DFT results

## 6-atom Sn cluster on H-passivated Si(111) with one H per surface Si atom, most stable configuration found, no reaction with the surface
r²SCAN+rVV10 results
remark: this method missed its lab check; includes a change of depth between the clusters; rests on an intact structure that is metastable against reacting with the surface
energy to split into adsorbed clusters of 4 and 2 atoms: 3.71 eV